Computed values

We ran LDA on In4BAsSb4 (space group R-3m) and found that its density of states within about 0.2 eV of the Fermi level is 0.498 states/eV per atom.